First-principles data

Formula & Case & Theory & Remark & Ionization potential [eV] \\
\hline
ScGe2SbSe5 & sheet, +1.5% biaxial strain in its plane & DFT (PBEsol) & doubtful & 5.07 \\